crystal	space group	case	theory	remark	Bi–N nearest-neighbour bond length for charge -2 [Å]	off-center displacement of Bi (charge state -2) [Å]	Bi–N nearest-neighbour bond length for charge -3 [Å]	off-center displacement of Bi (charge state -3) [Å]
Si2CN4	Aea2	Bi on C's site	DFT-HSE06	this charge state isn't settled	2.05	1.31	2.03	1.04